Computed values

At the a search for surface states (r2SCAN+rVV10) level, Ag2CdGeTeSe3 (P1, triclinic) (remark: may differ on a face or cut of like energy; a learned potential puts a cut that couldn't be used 0.09 J/m² lower) shows a calculated part of the gap that surface states fill of 0.30 eV, a calculated reach of filled surface states into the gap of 0.30 eV and a calculated reach of empty surface states into the gap of 0.00 eV.